DFT results

## the gas-phase dissociative electron attachment e⁻ + GaCl3(NHMe2) → GaCl2(NHMe2)⁻ + Cl
PBE0-D3(BJ)//ωB97X-D3(BJ) results
remark: not checked against measurements
thermochemical threshold energy at 0 K: 2.27 eV

## gaseous MoCp(allyl)(CO), name: (allyl)(carbonyl)(cyclopentadienyl)molybdenum
B2GP-PLYP-D3(BJ)//ωB97X-D3(BJ) results
remark: not checked against measurements
anion vertical detachment energy: 1.79 eV

## vapor-phase elimination of atomic Cl from ReO₂Cl₂ to give ReO₂Cl
PBE0-D3(BJ)//ωB97X-D3(BJ) results
remark: not checked against measurements
bond dissociation energy at 0 K: 3.35 eV

## N_O in a-InGaZnO₄, mean over 3 sites with 2 In + 1 Ga + 1 Zn around the replaced O
HSE06 results
remark: a learned potential made the glass; not checked against measurements, and a related check on crystals missed; a single hole may be bound too weakly
effective correlation energy U: 0.07 eV

## ZrO₂ + 18.8 at.% Sb (cation basis), orthorhombic Pbca, antipolar, with 4.69% of O sites empty to balance the dopant charge, zero stress, one Zr₂₆Sb₆O₆₁ special quasirandom structure (SQS)
r2SCAN+rVV10 results
remark: a more distorted form of the stress-free antipolar phase is lower
effective coordination number of Sb: 4.3
mean bond length of Sb: 2.129 Å
effective coordination number of Zr: 6.6
mean bond length of Zr: 2.146 Å
effective coordination number of O: 3.3
mean bond length of O: 2.143 Å

## AlF₃ on Al-terminated γ-TiAl(110)
RPBE//rev-vdW-DF2 results
remark: the same calculation in rev-vdW-DF2 missed its lab check
adsorption energy (negative if bound): -1.66 eV
formation energy (against Al(s), HF(g) and H2(g)): -5.17 eV

## diamond cubic silicon, N interstitial defect next to an O interstitial defect, charge +1, Cs symmetry, atom: the defect's N, with 3 Si as neighbours
r2SCAN results
on-site force constant (stiffest axis, with all other atoms held): 44.3 eV/Å²
on-site force constant (middle axis, with all other atoms held): 25.8 eV/Å²
on-site force constant (softest axis, with all other atoms held): 4.58 eV/Å²

## RhH(PF₃)* → Rh(PF₃)* + H* on Rh(111)
RPBE//rev-vdW-DF2 results
remark: a ligand is bound by another atom than usual; the top lies below the separated reactants or products
activation barrier from the adsorbed reactant: -0.02 eV

## h-boron nitride, substitutional C impurity at the N site, at the measured lattice, charge 0, spin 1/2, about D3h symmetry, nucleus: B with 2 N at 1.44 Å and 1 C at 1.51 Å, 1.51 Å from the atom with the most spin, mean of 3 alike
HSE06 results
quadrupole coupling eQVzz/h of ¹¹B: 4.17 MHz
field-gradient asymmetry η: 0.24
net spin on the atom (in its Voronoi cell): 0.040 electrons
net s spin on the atom (in its PAW sphere): -0.003 electrons
net p spin on the atom (in its PAW sphere): 0.007 electrons

## monoclinic (P21/c) Hf0.25Zr0.75O2 with Ge on 3.12% of the cation sites, stress-free, one quasi-random Zr24Hf7GeO64 cell
r2SCAN+rVV10 results
mean static permittivity (at fixed strain): 19.2
lowest principal static permittivity (at fixed strain): 15.9
middle principal static permittivity (at fixed strain): 19.8
highest principal static permittivity (at fixed strain): 21.8

## hydroxylated monoclinic HfO₂ (1̄11) facet with 2.3 terminal OH and 2.3 μ-OH groups per nm², C atom (bonded to 3 F and C) of intact adsorbed CF3COOH, adsorbed at an areal density of 0.76/nm²
r2SCAN on r2SCAN+rVV10 geometries results
remark: at best metastable, as a reacted form is lower; a bond of the surface opens
Bader charge of C (ground state): 1.86 e
Bader charge of C (with the core hole, counting its charge): 0.93 e
adsorbate's gain of Bader electrons with the core hole (which overstates the charge transfer): 0.23

## the Σ59 (7-13)[11-2] symmetric tilt grain boundary in fluorite CoSi2
r2SCAN results
remark: a lower structure may exist
shortest Co-Co distance: 2.70 Å
shortest Co-Si distance: 2.18 Å
shortest Si-Si distance: 2.36 Å

## the reaction Si2H6* → 2 SiH3* on Si-terminated tetragonal MoSi2(112) precovered with 12.1 O per nm², 1.24 nm² cell
rev-vdW-DF2 results
remark: this method missed its lab check on clean surfaces' barriers; the layer has a lower arrangement that the search missed; the surface itself rearranges; the layer rearranges into a lower form than its reference; may include a further rebuilding of the surface; only an estimate, as no saddle converged; it binds differently on the clean surface
energy of the transition state less that on the clean surface, both relative to the gas: 1.31 eV

## bare TiN(100), reaction Ru(EtCp)2 → C14H17Ru* + H* (by C-H scission, on the surface's metal atoms; Ru(EtCp)2 = bis(ethylcyclopentadienyl)ruthenium) at a full inhibitor layer of trimethoxy(phenyl)silane (bound by SiPh(OMe)3 → SiC8H11O2* + CH3O*; 1.1 per nm²), less one molecule per cell,, 1.78 nm² cell, gas at 10 Pa
transition-state theory on rev-vdW-DF2//r2SCAN+rVV10 results
remark: not checked against measurements; from a constrained structure, not a true saddle; other bonds change too; with estimated vibrations
Arrhenius activation energy of the reaction from the adsorbed state (250 °C): 0.98 eV
log10 of the rate constant of the reaction from the adsorbed state in s⁻¹ (250 °C): 4.0
log10 of the reverse rate constant in s⁻¹ (250 °C): 11.9
log10 of the reaction probability per collision (250 °C): -5.0

## first transition state in the aqueous cleavage of the Si-Si bond of Si(OH)3-SiH3 (a cluster model of silicon) by F⁻, 6 further explicit waters, etchant at 1 mol/L, associative path; at this point: Si-F forms
ωB97M-V/SMD//B3LYP-D4 results
Si-Si Wiberg bond order (bond to the leaving group): 0.89
intrinsic atomic orbital charge on the central Si: 1.52 e
intrinsic atomic orbital charge on the leaving Si: 0.30 e
Si-F Wiberg bond order (forming bond): 0.22

## gas-phase dissociative ionization e⁻ + GeMe2Cl2 → GeMe2Cl + Cl⁺ + 2 e⁻
B2GP-PLYP-D3(BJ)//ωB97X-D3(BJ) results
remark: not checked against measurements
thermochemical threshold energy at 0 K: 17.15 eV